orthorhombic CaMgMn₄O₁₀ (Amm2) by r²SCAN+rVV10 (remark: not the ground state) -> largest spin moment on one atom 2.372 μB
trigonal ordered NbS₀.₅Se₀.₅Te (P3m1), P3m1 configuration, 8% heteroatomic pairs by HSE06+D3(BJ) -> computed band gap 0.00 eV
CaSc2Pt3 (P4/mmm) by r²SCAN -> computed band gap 0.00 eV
monoclinic GeS₃ (P2₁/m) by HSE -> computed band gap 0.45 eV [experiment: GeS3 (amorphous): optical gap = 2.73 eV]
orthorhombic SiS₂ (Ibam), -4.5% (010) biaxial strain by WC -> median energy of the optical transitions 7.267 eV
Cd4ScAlO7 (P63/mmc) by HSE -> computed band gap 1.74 eV
orthorhombic PdNiPtSi₂ (Pmc2₁), -1.2% (100) biaxial strain by rev-vdW-DF2 -> computed band gap 0.00 eV
tetragonal Rb₂TiClBr₅ (I4mm) by HSE -> onset of strong absorption (10 per μm) 3.126 eV, reflectance at 589 nm 11.52 %, refractive index at 589 nm 2.027, extinction coefficient at 589 nm 0.000, refractive index at 193 nm 2.025, extinction coefficient at 193 nm 0.350
In4SnTe4 (Pa-3) by rev-vdW-DF2 -> electron effective mass 0.07 m_e
Hf2Ga3Si (Fddd) by SevenNet-0 (machine-learned potential) -> volume 17.5 Å³/atom
monoclinic Ba₄PtOI₂ (P2/m) by MACE-MPA-0 (machine-learned potential) -> formation energy -1.56 eV/atom
hexagonal MnGa₂Al₆ (P6̄2m), +2% uniaxial deformation along [0001] by HSE -> energy relative to the unstrained cell 2.510 meV/atom, uniaxial stress, positive in tension 2.342 GPa